First-principles data

DFT-r2SCAN run on CaLa31 (Pm-3m) finished: incompressibility = 20 GPa
r2SCANh run on Bi7GaSi8O28 (C2) finished: theoretical electronic band gap = 3.7 eV
r2SCAN+rVV10 run on LiPrP (P63/mmc) finished: volume = 20 Å³ per atom
DFT-PBEsol run on Ti₄Hg₂N(211) surface (Fd-3m) finished: surface formation energy = 1.5 J m⁻²